Calculated properties

formula, space group, system, functional, mean outward shift of the defect site's first shell of neighbours [Å], largest shift of a host atom [Å]
Ti2Zr2MoC5, R3m, "neutral Zr-on-Ti antisite (site 2 of 2), 40-atom cell", r2SCAN meta-GGA, 0.072, 0.154